Calculated properties

According to transition-state theory on rev-vdW-DF2//r2SCAN+rVV10, dimethylbis(methylcyclopentadienyl)hafnium adsorbed on amorphous HfO2 surface with an OH density of 6.7 nm⁻² (lateral cell area 1.19 nm², under 10 Pa of gas) (remark: not checked against measurements; crowded by its periodic images; one patch of a glass that a learned potential made) has a log10 of the equilibrium fractional coverage by the intact molecule at 250 °C, ignoring reactions of -3.9. According to transition-state theory on rev-vdW-DF2//r2SCAN+rVV10, RuO4 adsorbed on a full inhibitor layer of HCOOH (bound by HCOOH + OH* → CHO2* + H2O; 4.1 per nm²) on amorphous SiO2 surface with an OH density of 4.1 nm⁻² (lateral cell area 1.45 nm², under 10 Pa of gas) (remark: not checked against measurements; one patch of a glass that a learned potential made; the slab has a lower form; with estimated vibrations) has a log10 of the equilibrium fractional coverage by the intact molecule at 250 °C, ignoring reactions of -7.5. At the transition-state theory on rev-vdW-DF2//r2SCAN+rVV10 level, MoCl5 adsorbed on a full inhibitor layer of bis(dimethylamino)dimethylsilane (bound by SiMe2(NMe2)2 + H* → SiC4H12N* + C2H7N; 2.3 per nm²) on hydroxylated monoclinic ZrO2(-111) facet bearing 4.5 bridging OH groups per square nanometer (lateral cell area 1.33 nm², under 10 Pa of gas) (remark: not checked against measurements; the reference layer relaxed to a lower form; with estimated vibrations) shows a log10 of the equilibrium fractional coverage by the intact molecule at 400 °C, ignoring reactions of -10.6. At the transition-state theory on optB88-vdW//r2SCAN+rVV10 level, FC6H4NH2 adsorbed on bare (0001) face of ruthenium (lateral cell area 1.01 nm², under 10 Pa of gas) (remark: not checked against measurements) shows a log10 of the equilibrium fractional coverage by the intact molecule at 250 °C, ignoring reactions of 0.0. According to transition-state theory on r2SCAN+rVV10, HfCl4 adsorbed on β-Si3N4(0001) with 6.0 × 10¹⁴ cm⁻² OH and 6.0 × 10¹⁴ cm⁻² NH (lateral cell area 1.50 nm², under 10 Pa of gas) (remark: not checked against measurements; includes a surface proton's move; the slab has a lower form) has a log10 of the equilibrium fractional coverage by the intact molecule at 250 °C, ignoring reactions of -0.2. According to transition-state theory on rev-vdW-DF2//r2SCAN+rVV10, MoCl5 adsorbed on a full inhibitor layer of p-toluidine (bound by toluidine → C7H8N* + ½ H2; 2.0 per nm²) on bare W(110) (1.48 nm² cell, gas at 10 Pa) (remark: not checked against measurements; each molecule is taken to wait as the bound ion; the adsorbed precursor is ionized, so this holds only at about one per cell; with estimated vibrations) has a log10 of the equilibrium fractional coverage by the intact molecule at 400 °C, ignoring reactions of 0.0. At the transition-state theory on r2SCAN+rVV10 level, 2,2,6,6-tetramethyl-3,5-heptanedione (enol) adsorbed on bare (100) face of TiN (lateral cell area 1.78 nm², under 10 Pa of gas) (remark: not checked against measurements) shows a log10 of the equilibrium fractional coverage by the intact molecule at 250 °C, ignoring reactions of 0.0. According to transition-state theory on optB88-vdW//r2SCAN+rVV10, PH3 adsorbed on a-Si2N2O with NH2, OH and NH surface densities of 1.7, 3.4 and 3.4 nm⁻² (lateral cell area 1.18 nm², under 10 Pa of gas) (remark: not checked against measurements; one patch of a glass that a learned potential made; the slab has a lower form) has a log10 of the equilibrium fractional coverage by the intact molecule at 250 °C, ignoring reactions of -7.2. According to transition-state theory on rev-vdW-DF2//r2SCAN+rVV10, GeH4 adsorbed on H-passivated Si(100)-2×1 with each dimer atom bonded to one H (lateral cell area 1.18 nm², under 10 Pa of gas) (remark: not checked against measurements) has a log10 of the equilibrium fractional coverage by the intact molecule at 250 °C, ignoring reactions of -8.8. At the transition-state theory on HSE06-D3(BJ)//r2SCAN+rVV10 level, tricarbonyl(1,3-cyclohexadiene)ruthenium adsorbed on amorphous Al2O3 surface with an OH density of 7.2 nm⁻² (lateral cell area 1.11 nm², under 10 Pa of gas) (remark: not checked against measurements; one patch of a glass that a learned potential made; the slab has a lower form) shows a log10 of the equilibrium fractional coverage by the intact molecule at 250 °C, ignoring reactions of -5.7. At the transition-state theory on optB88-vdW//r2SCAN+rVV10 level, tetrakis(dimethylamido)hafnium adsorbed on a full inhibitor layer of benzotriazole (bound by benzotriazole → C6H4N3* + ½ H2; 4.7 per nm²), less one molecule per cell, on bare (111) face of copper (lateral cell area 1.48 nm², under 10 Pa of gas) (remark: not checked against measurements; with estimated vibrations) shows a log10 of the equilibrium fractional coverage by the intact molecule at 250 °C, ignoring reactions of -7.5. According to transition-state theory on optB88-vdW//r2SCAN+rVV10, tetrakis(dimethylamido)hafnium adsorbed on a full inhibitor layer of acetylacetone (enol) (bound by Hacac + OH* → C5H7O2* + H2O; 2.8 per nm²) on native cobalt oxide, modelled as wurtzite CoO(0001) with 5.7 bridging OH/nm² (lateral cell area 1.40 nm², under 10 Pa of gas) (remark: not checked against measurements; this method nearly closes the oxide's gap; with estimated vibrations) has a log10 of the equilibrium fractional coverage by the intact molecule at 250 °C, ignoring reactions of -7.1. According to transition-state theory on HSE06-D3(BJ)//r2SCAN+rVV10, (1-ethyl-1,4-cyclohexadiene)(ethylbenzene)ruthenium adsorbed on AlN(0001) slab in which three of every four top aluminum atoms carry NH2 and the fourth carries NH3 (lateral cell area 1.00 nm², under 10 Pa of gas) (remark: not checked against measurements; crowded by its periodic images; the polar slab has an unscreened field) has a log10 of the equilibrium fractional coverage by the intact molecule at 250 °C, ignoring reactions of -5.8. According to transition-state theory on rev-vdW-DF2//r2SCAN+rVV10, (dimethylamino)trimethylsilane adsorbed on (2×1) oxygen-covered Mo(110) surface (½ ML in threefold sites) (lateral cell area 1.12 nm², under 10 Pa of gas) (remark: not checked against measurements) has a log10 of the equilibrium fractional coverage by the intact molecule at 250 °C, ignoring reactions of -8.9.